{"compound": "niobium tantalum carbide (NbTa2C3)", "space_group": "C2/m", "method": "HSE", "computed VBM–CBM gap [eV]": 0.00}
{"compound": "CsClF6", "space_group": "R-3m", "method": "r2SCAN+rVV10", "computed VBM–CBM gap [eV]": 3.41}
{"compound": "kesterite CZTS", "system": "(001)-plane biaxial strain: +2.4%, cell clamped out of plane", "method": "HSE", "computed VBM–CBM gap [eV]": 1.16}
{"compound": "LiBiTi2O6", "space_group": "P4mm", "method": "GGA-PBEsol", "computed VBM–CBM gap [eV]": 2.40}